First-principles data

DFT-r2SCAN run on Sr₃Ni₄In₄ intermetallic (I4̄3m) finished: volume = 23 Å³/atom
DFT-PBEsol run on MgTi3 (P63/mmc) finished: formation energy = 0.2 eV/atom
DFT-PBEsol run on η-Ti₃NiAl₂N finished: phonon-limited resistivity at 300 K along the best direction = 81.05 μΩ cm, ratio of the highest to the lowest resistivity by direction = 1.00, phonon-limited resistivity at 77 K by Ziman's formula = 6.69 μΩ cm, rise of the phonon-limited resistivity with temperature at 300 K = 0.420 % per K, Drude lifetime of the electrons at 300 K = 23.6 fs, plasma energy in PBEsol = 1.60 eV
r²SCAN+U run on MgMnGe₂O₆ (R3) finished: bulk modulus = 185 GPa
DFT-r2SCAN run on scandium zirconium nitride ScZr₂N₃ (I4/mmm) finished: formation energy = -2.0 eV/atom
the Bethe-Salpeter equation for an X-ray absorption spectrum (on r²SCAN's bands) run on barium tantalum oxide Ba₅Ta₄O₁₅ (P3̄m1) (remark: at one of O's 3 sites) finished: cross-section at the first peak of the O K edge by the Bethe-Salpeter equation = 2.06 Mb
AMSET without the carriers' screening of phonons (r²SCAN's bands fitted to HSE06's, with spin-orbit coupling) run on CuAlSeS (I2₁2₁2₁) finished: mobility of holes at 600 K by AMSET = 10 cm²/(V s), peak power factor with holes at 600 K by AMSET = 19.2 μW/(cm K²), Seebeck coefficient with 10¹⁹ holes per cm³ at 600 K by AMSET = 503 μV/K, peak figure of merit with holes at 600 K for an assumed lattice = 0.65, mobility of holes at 600 K by AMSET along the second-best axis = 11 cm²/(V s), rate at which polar phonons scatter holes in the pure crystal at 600 K = 125.1 per ps
r²SCAN, from the Fermi surface run on Zr₅GeSb₃ (P6₃/mcm) finished: mean plasma frequency = 2.74 eV
r²SCAN+U run on MoP₂O₇ (C2) finished: largest atomic moment = 1.13 μB, magnetisation = 0.00 T, lead of parallel spins over the best other order = -3 meV per magnetic atom
DFT-r2SCAN run on rubidium copper palladium selenide RbCuPdSe₅ (P2₁/m) finished: bulk modulus = 26 GPa
r²SCAN+U run on Na3TiF6 (P21/c) finished: formation energy = -3.3 eV/atom
DFT-r2SCAN run on strontium orthostannate (Sr₂SnO₄) (P4₂/ncm) finished: density = 5.71 g/cm³, energy above competing phases = -11 meV/atom, cohesive energy = 5.24 eV/atom
DFT-r2SCAN run on Hf4MoIr3 (I4/mmm), (100) surface finished: work function = 4.4 eV
HSEsol, of the electrons alone, at long wavelengths run on silver mercury oxide Ag₂HgO₂ (P4₃2₁2) finished: refractive index = 2.483, birefringence = 0.207
DFT-r2SCAN run on zirconium nitride Zr₄N₅ (I4/m), (130) surface finished: work function = 2.7 eV
DFT-r2SCAN run on LaWBO6 (P21) finished: volume = 13 Å³/atom